Crystal & Symmetry & Functional & Result \\
\hline
Y3Ru2Ga & P4/mmm & DFT (r2SCAN) & ρλ product along the least favorable axis 18.2 ×10⁻¹⁶ Ω m² \\
VCuZn & Cmme & DFT (r2SCAN) & ρλ product along the least favorable axis 16.0 ×10⁻¹⁶ Ω m² \\
ordered Hf$_{0.5}$Zr$_{0.5}$CuGa & #187 & DFT (r2SCAN) & ρλ product along the least favorable axis 51.4 ×10⁻¹⁶ Ω m² \\
Mn2InC & P63/mmc & DFT (r2SCAN) & ρλ product along the least favorable axis 46.8 ×10⁻¹⁶ Ω m² \\
Zr$_{5}$Ge$_{2}$Sb & #140 & DFT (r2SCAN) & ρλ product along the least favorable axis 28.2 ×10⁻¹⁶ Ω m² \\
Ti$_{5}$GaSb$_{3}$ & #193 & DFT (r2SCAN) & ρλ product along the least favorable axis 32.8 ×10⁻¹⁶ Ω m² \\
Ta$_{3}$VGe$_{2}$C$_{2}$ & #156 & DFT (r2SCAN) & ρλ product along the least favorable axis 17.5 ×10⁻¹⁶ Ω m² \\
Mg$_{2}$PtNpO$_{8}$ & #65 & DFT (r2SCAN) & ρλ product along the least favorable axis 909 ×10⁻¹⁶ Ω m² \\
Sr2MgNiIn6 & P-3m1 & DFT (r2SCAN) & ρλ product along the least favorable axis 19.3 ×10⁻¹⁶ Ω m² \\
Ni$_{4}$Cu$_{3}$Si & #139 & DFT (r2SCAN) & ρλ product along the least favorable axis 12.1 ×10⁻¹⁶ Ω m² \\
MgCu6Ga6 & Immm & DFT (r2SCAN) & ρλ product along the least favorable axis 13.3 ×10⁻¹⁶ Ω m² \\
Zr$_{2}$NiSb & #11 & DFT (r2SCAN) & ρλ product along the least favorable axis 47.4 ×10⁻¹⁶ Ω m² \\
Sc$_{4}$Ni$_{2}$Zn$_{5}$ & #10 & DFT (r2SCAN) & ρλ product along the least favorable axis 19.8 ×10⁻¹⁶ Ω m² \\
La$_{2}$Pt$_{9}$Al$_{16}$ & #71 & DFT (r2SCAN) & ρλ product along the least favorable axis 62.1 ×10⁻¹⁶ Ω m² \\
Sc$_{2}$CuSi & #38 & DFT (r2SCAN) & ρλ product along the least favorable axis 42.7 ×10⁻¹⁶ Ω m² \\
Zr$_{3}$TaSe$_{8}$ & #166 & r²SCAN+rVV10 & ρλ product along the least favorable axis 95.5 ×10⁻¹⁶ Ω m² \\
ScInGa2 & P4/mmm & DFT (r2SCAN) & ρλ product along the least favorable axis 13.0 ×10⁻¹⁶ Ω m² \\
Tl2CrPaS4 & P2/m & DFT (r2SCAN) & ρλ product along the least favorable axis 166 ×10⁻¹⁶ Ω m²; spin polarization of the current 94 % \\
ScTi$_{5}$ & #189 & DFT (r2SCAN) & ρλ product along the least favorable axis 18.7 ×10⁻¹⁶ Ω m² \\
Hf5In2C3 & R-3m & DFT (r2SCAN) & ρλ product along the least favorable axis 135 ×10⁻¹⁶ Ω m² \\
NiCuGa$_{2}$ & #62 & DFT (r2SCAN) & ρλ product along the least favorable axis 19.6 ×10⁻¹⁶ Ω m² \\
La5Pb3Se & P63/mcm & DFT (r2SCAN) & ρλ product along the least favorable axis 99.6 ×10⁻¹⁶ Ω m²; spin polarization of the current 85 % \\
LaMgZn & #187 & DFT (r2SCAN) & ρλ product along the least favorable axis 21.1 ×10⁻¹⁶ Ω m² \\
Ta10W & C2/m & DFT (r2SCAN) & ρλ product along the least favorable axis 6.85 ×10⁻¹⁶ Ω m² \\